Zn8S5SeTe2 (P3m1), neutral antisite sulfur on the tellurium sublattice (site 1 of 2), 64-atom supercell, elemental reference states
functional: DFT-PBEsol
formation energy E_f: -1.17 eV

Rh5Pt (P-62m), neutral antisite rhodium on the platinum sublattice, 36-atom supercell, Rh-rich conditions
functional: DFT-PBEsol
formation energy E_f: 0.23 eV

La4Pt3Au (Pm-3m), neutral gold-site vacancy, 32-atom supercell, elemental reference states
functional: DFT-r2SCAN
formation energy E_f: 1.53 eV

Pt9Sn2Bi (P4/mmm), neutral platinum-site vacancy (site 3 of 4), 24-atom supercell, elemental reference states
functional: PET-OMat-S (machine-learned potential)
formation energy E_f: 0.67 eV

Y5Ag2In (I4/mcm), neutral interstitial oxygen, 32-atom supercell, elemental reference states
functional: r2SCAN+D3(BJ)-ATM
formation energy E_f: -6.69 eV

Sr2LaRh (Cm), neutral rhodium interstitial, 36-atom supercell, elemental reference states
functional: DFT-r2SCAN
formation energy E_f: -1.21 eV

MgFeRh4Al2 (P4/mmm), neutral Mg-on-Al antisite (site 2 of 2), 32-atom cell, from the pure elements
functional: DFT-r2SCAN
formation energy E_f: 1.47 eV

Zr3TiSeTe7 (P3m1), neutral antisite titanium on the tellurium sublattice (site 2 of 7), 36-atom supercell, elemental reference states
functional: DFT (LDA)
remark: doubtful: it includes the strain energy of another functional's geometry
formation energy E_f: 3.53 eV